Crystal  System  Method  Remark  Reaction energy to form it from the gases SiH4, HCl and H2 [eV]  Weakening of adsorption relative to the clean surface (positive if weaker) [eV]
SiCl on nickel-terminated δ-Ni2Si(100) (axes b < a < c) with a pre-existing silicon coverage of 15.3 atoms per nm²  1.05 nm² surface supercell  RPBE//rev-vdW-DF2  the same calculation in rev-vdW-DF2 missed its lab check on clean surfaces; the surface itself rearranges  -0.50  0.93